Computed values

[r2SCAN] PdCu3Zn (C2/m, #12): electric field gradient (EFG) V_zz at palladium nuclei = -3.27 ×10²¹ V/m², Pd quadrupolar asymmetry parameter η_Q = 0.01, absolute value of eQV_zz/h at the palladium nucleus = 52.2 MHz, highest Pd NQR frequency = 15.7 MHz, electric field gradient (EFG) V_zz at zinc nuclei = 2.93 ×10²¹ V/m², Zn quadrupolar asymmetry parameter η_Q = 0.01
[r2SCAN+U] SrMnTi(PO4)3 (Cc, #9): electric field gradient (EFG) V_zz at strontium nuclei = -13.0 ×10²¹ V/m², Sr quadrupolar asymmetry parameter η_Q = 0.08, absolute value of eQV_zz/h at the strontium nucleus = 96.1 MHz, highest Sr NQR frequency = 16.0 MHz, electric field gradient (EFG) V_zz at manganese nuclei = -5.56 ×10²¹ V/m², Mn quadrupolar asymmetry parameter η_Q = 0.45
[r2SCAN+rVV10] Tl2ThSe3 (C2/m, #12): electric field gradient (EFG) V_zz at thorium nuclei = -3.21 ×10²¹ V/m², Th quadrupolar asymmetry parameter η_Q = 0.04, absolute value of eQV_zz/h at the thorium nucleus = 241 MHz, highest Th NQR frequency = 72.3 MHz
[r2SCAN] KNaBeF4 (P21/m): electric field gradient (EFG) V_zz at potassium nuclei = -1.83 ×10²¹ V/m², K quadrupolar asymmetry parameter η_Q = 0.31, absolute value of eQV_zz/h at the potassium nucleus = 2.67 MHz, highest K NQR frequency = 1.36 MHz, electric field gradient (EFG) V_zz at sodium nuclei = -0.96 ×10²¹ V/m², Na quadrupolar asymmetry parameter η_Q = 0.57
[r2SCAN+rVV10] La6TeSe3S2 (C2/m, #12): electric field gradient (EFG) V_zz at tellurium nuclei = 1.82 ×10²¹ V/m², Te quadrupolar asymmetry parameter η_Q = 0.27, electric field gradient (EFG) V_zz at sulfur nuclei = -0.42 ×10²¹ V/m², S quadrupolar asymmetry parameter η_Q = 0.39, absolute value of eQV_zz/h at the sulfur nucleus = 0.699 MHz, highest S NQR frequency = 0.359 MHz
[r2SCAN] Ni2RhCu2 (C2/m, #12): electric field gradient (EFG) V_zz at nickel nuclei = -1.94 ×10²¹ V/m², Ni quadrupolar asymmetry parameter η_Q = 0.32, absolute value of eQV_zz/h at the nickel nucleus = 7.60 MHz, highest Ni NQR frequency = 3.86 MHz, electric field gradient (EFG) V_zz at rhodium nuclei = 2.28 ×10²¹ V/m², Rh quadrupolar asymmetry parameter η_Q = 0.81
[r2SCAN] Zr4MoAl3 (P4/mmm): electric field gradient (EFG) V_zz at molybdenum nuclei = 1.46 ×10²¹ V/m², Mo quadrupolar asymmetry parameter η_Q = 0.00, absolute value of eQV_zz/h at the molybdenum nucleus = 0.777 MHz, highest Mo NQR frequency = 0.233 MHz
[r2SCAN+rVV10] Na2SrHgBr6 (R3, #146): electric field gradient (EFG) V_zz at strontium nuclei = 1.06 ×10²¹ V/m², Sr quadrupolar asymmetry parameter η_Q = 0.00, absolute value of eQV_zz/h at the strontium nucleus = 7.81 MHz, highest Sr NQR frequency = 1.30 MHz
[r2SCAN] Fr2ZnF4 (I4/mmm, #139): electric field gradient (EFG) V_zz at francium nuclei = 7.30 ×10²¹ V/m², Fr quadrupolar asymmetry parameter η_Q = 0.00, electric field gradient (EFG) V_zz at zinc nuclei = -6.73 ×10²¹ V/m², Zn quadrupolar asymmetry parameter η_Q = 0.00, absolute value of eQV_zz/h at the zinc nucleus = 19.8 MHz, highest Zn NQR frequency = 5.95 MHz
[r2SCAN] Ba2(PO4)I (P21/c, #14): electric field gradient (EFG) V_zz at phosphorus nuclei = -1.13 ×10²¹ V/m², P quadrupolar asymmetry parameter η_Q = 0.27, electric field gradient (EFG) V_zz at iodine nuclei = -3.01 ×10²¹ V/m², I quadrupolar asymmetry parameter η_Q = 0.80, absolute value of eQV_zz/h at the iodine nucleus = 50.1 MHz, highest I NQR frequency = 13.7 MHz
[r2SCAN] RuRh4In5 (P4/mmm, #123): electric field gradient (EFG) V_zz at ruthenium nuclei = 2.92 ×10²¹ V/m², Ru quadrupolar asymmetry parameter η_Q = 0.00, absolute value of eQV_zz/h at the ruthenium nucleus = 32.5 MHz, highest Ru NQR frequency = 9.74 MHz
[r2SCAN] Y4Ti3GeO14 (R-3m, #166): electric field gradient (EFG) V_zz at titanium nuclei = 3.88 ×10²¹ V/m², Ti quadrupolar asymmetry parameter η_Q = 0.01, absolute value of eQV_zz/h at the titanium nucleus = 23.2 MHz, highest Ti NQR frequency = 4.96 MHz, electric field gradient (EFG) V_zz at germanium nuclei = 2.57 ×10²¹ V/m², Ge quadrupolar asymmetry parameter η_Q = 0.00